PBEsol+D3(BJ) predicts that trigonal ordered SbGaS0.5Se2.5 [P-3m1, trigonal] (+0.5% [11-20] uniaxial strain) has a DOS within ~0.2 eV of E_F of 0.178 states/eV per atom.

PET-OMat-S (machine-learned potential) gives monoclinic Nb6Cr [C2/m, monoclinic] a heat of formation of 0.06 eV per atom.

GAM predicts that monoclinic CuInSe2 [C2/m, monoclinic] has a calculated E_gap of 0.00 eV. Experimentally, CuInSe2 (chalcopyrite, I-42d) has a band gap of 1.06 eV (direct).

SevenNet-l3i5 (machine-learned potential) gives tetragonal Au2SnSb [P4/mmm, tetragonal] a C44 of 6.84 GPa and a Poisson's ratio (Voigt–Reuss–Hill average) of 0.423.